Calculated properties

tetragonal (P42/nmc) HfO2 with Na on 6.25% of the cation sites and compensating vacancies on 4.69% of the O sites, stress-free, one quasi-random Hf30Na2O61 cell / r2SCAN+rVV10 (remark: the tetragonal cell is distorted, and is tetragonal only on average) / effective coordination of Na atoms 6.3 / average bond length of Na 2.408 Å / effective coordination of Hf atoms 6.6 / average bond length of Hf 2.128 Å / effective coordination of O atoms 3.4 / average bond length of O 2.137 Å